Calculations on a Si dangling bond back-bonded to three C atoms near the Al2O3/4H-SiC(0001) interface (0.9 Å into the 4H-SiC from interface 1, the Si face, (0001), of 4H-SiC against Al2O3, total charge 0, reaction: Si• + H2 → Si-H + H) with RPBE (remark: one path at one site in one model; the end was held apart, and is no minimum; the H2 is bound to the site; the same calculation in HSE06 missed its lab check) yield a reaction energy ΔEr (EFS − EIS) of 0.32 eV.
Calculations on a regular Si-Si bond near the nitrided SiO2/Si(001) interface (1.2 Å into the Si from interface 1, total charge 0, reaction: Si-Si + HCl → Si-Cl + H-Si) with RPBE (remark: one path at one site in one model; not checked against measurements) yield a reaction energy ΔEr (EFS − EIS) of 0.47 eV.